Compound  Space group  Case  Functional  Remark  Formation energy [eV]
Ti3GaC  Cmmm  neutral missing C atom, 30-site supercell, all Δμ = 0 relative to the elemental phases  DFT (r2SCAN)  -  2.66
Hf3Ru2Ir  P4/mmm  neutral missing Ru atom, 24-site supercell, all Δμ = 0 relative to the elemental phases  hybrid DFT (HSE06)  doubtful: it includes the strain energy of another functional's geometry  2.28
In3NP2  Cm  neutral missing N atom (site 1 of 2), 36-site supercell, all Δμ = 0 relative to the elemental phases  hybrid DFT (HSE06)  doubtful: it includes the strain energy of another functional's geometry  0.91
Sr2AuGe3  Fmmm  neutral missing Sr atom (next to 4 Au and 8 Ge), 24-site supercell, all Δμ = 0 relative to the elemental phases  DFT (PBEsol)  -  3.25
AgGa7  Fm-3m  neutral Ga self-interstitial, supercell of 32 atoms, under silver-rich conditions  hybrid DFT (HSE06)  doubtful: it includes the strain energy of another functional's geometry  1.21
Ba2ZnSi3  Fmmm  neutral missing Si atom (site 2 of 2), 24-site supercell, all Δμ = 0 relative to the elemental phases  DFT (PBEsol)  -  2.03
In3Ga4AsSb6  P1  neutral missing In atom (site 3 of 3), 28-site supercell, all Δμ = 0 relative to the elemental phases  r2SCAN+rVV10  doubtful: it includes the strain energy of another functional's geometry  2.49
Cd7STe6  R3m  neutral missing Te atom (site 3 of 6), 42-site supercell, all Δμ = 0 relative to the elemental phases  DFT (LDA)  doubtful: it includes the strain energy of another functional's geometry  2.82
KSb4F13  I-4  neutral missing F atom (site 4 of 4), 36-site supercell, all Δμ = 0 relative to the elemental phases  hybrid DFT (HSE06)  -  4.51
MgAg3Ga3  R-3  neutral missing Mg atom, 28-site supercell, all Δμ = 0 relative to the elemental phases  DFT (LDA)  doubtful: it includes the strain energy of another functional's geometry  1.15
Ga2SSe2  Cm  neutral H interstitial, 30-atom cell, from the pure elements  DFT (PBEsol)  -  0.86
La3Ir7Cu2  C2/m  neutral Cu-on-La antisite defect (20-fold site), 36-site supercell, all Δμ = 0 relative to the elemental phases  r2SCAN+SOC  doubtful: it includes the strain energy of another functional's geometry  5.10
Ti3Cu4Si2  P-62m  neutral missing Ti atom, 27-site supercell, all Δμ = 0 relative to the elemental phases  hybrid DFT (HSE06)  doubtful: it includes the strain energy of another functional's geometry  3.11
ordered In0.125Ga0.875P0.125Sb0.875  Cm  neutral missing Sb atom (site 3 of 7), 32-site supercell, all Δμ = 0 relative to the elemental phases  DFT (LDA)  doubtful: it includes the strain energy of another functional's geometry  2.95
CdZn5Te6  P3m1  neutral Zn interstitial, 36-atom cell, from the pure elements  hybrid DFT (HSE06)  doubtful: it includes the strain energy of another functional's geometry  2.13
Ge7S3Se4  Cm  neutral missing S atom (site 1 of 3), 42-site supercell, all Δμ = 0 relative to the elemental phases  SevenNet-l3i5 (machine-learned potential)  doubtful: it relaxed to a cell whose proportions differ from the given one's by over 8%  1.69
Rh3PtAl4  P4/mmm  neutral missing Pt atom, 32-site supercell, all Δμ = 0 relative to the elemental phases  PET-OMAD-S (machine-learned potential)  doubtful: it relaxed to a cell whose proportions differ from the given one's by over 8%  1.68
Cd4HgZnTe6  R3  neutral Hg-on-Te antisite defect (next to 3 Cd and 1 Zn), 24-site supercell, all Δμ = 0 relative to the elemental phases  hybrid DFT (HSE06)  -  2.83
SrPtO3  Cmcm  neutral missing O atom (4-fold site), 30-site supercell, all Δμ = 0 relative to the elemental phases  PBEsol+D3(BJ)-ATM  doubtful  2.83
GaBAs2  I-42d  neutral missing As atom, 64-site supercell, all Δμ = 0 relative to the elemental phases  vdW-DF2  doubtful: it includes the strain energy of another functional's geometry  2.23
Sc3Zr3MnAs2  P31m  neutral Zr interstitial, 27-atom cell, from the pure elements  DFT (PBEsol)  -  3.13
Y6Rh5Pd  Cmmm  neutral missing Rh atom (site 2 of 3), 36-site supercell, all Δμ = 0 relative to the elemental phases  PET-OMat-S (machine-learned potential)  -  1.61
CuInAl4O8  F-43m  neutral Cu-on-Al antisite defect, 56-site supercell, all Δμ = 0 relative to the elemental phases  DFT (r2SCAN)  -  5.11
ZnInGaSe3Te  P1  neutral In self-interstitial, 35-site supercell, all Δμ = 0 relative to the elemental phases  DFT (LDA)  doubtful: it includes the strain energy of another functional's geometry  1.53
SrCa3Zn  Cm  neutral missing Ca atom (site 3 of 6), 30-site supercell, all Δμ = 0 relative to the elemental phases  DFT (PBEsol)  -  0.98
Ti3MoSi4  Pmmm  neutral C interstitial, 32-atom cell, from the pure elements  DFT (PBEsol)  -  0.75
BaSrTe2  R3m  neutral Ba-on-Sr antisite, 28-atom cell, from the pure elements  SevenNet-l3i5 (machine-learned potential)  -  -0.09
ordered W1.5Mo0.5SiC3  P3m1  neutral missing W atom (site 2 of 3), 48-site supercell, all Δμ = 0 relative to the elemental phases  PET-OMat-S (machine-learned potential)  -  2.44
SrInB2O6  R-3  neutral O interstitial, 40-atom cell, from the pure elements  DFT (r2SCAN)  -  1.33
Pd8Ge  I4/mmm  neutral Ge-on-Pd antisite defect (next to 2 Ge and 10 Pd), supercell of 27 atoms, under palladium-rich conditions  DFT (r2SCAN)  -  0.21
TaNbFe2B2  Amm2  neutral Nb vacancy, 30-atom cell, from the pure elements  DFT (r2SCAN)  -  4.47
CsNa2Bi  R-3m  neutral Bi-on-Na antisite defect, 32-site supercell, all Δμ = 0 relative to the elemental phases  MACE-MPA-0 (machine-learned potential)  -  0.67